GaN(0001) fully capped at the top Ga atoms by OH (three in four) and H2O (one in four), recoil ejection of Ga(OH) from the surface, kick along the outward normal to the group Ga(OH) as a whole, which has 3 Ga-N bonds to the surface and whose Ga lies 2.34 Å below the highest atom, 1.05 nm² cell at 0 K
functional: DFT (r2SCAN)
mean d_Ga-N to the surface prior to the kick: 1.95 Å
Ga–O distance inside the group before the recoil kick: 1.85 Å
O–H distance inside the group before the recoil kick: 0.97 Å
group Bader charge q_Bader before recoil: 1.02 e
net Bader charge of the kicked gallium atom prior to recoil: 1.68 e
mean Bader charge on the bonded N neighbors before the kick: -1.60 e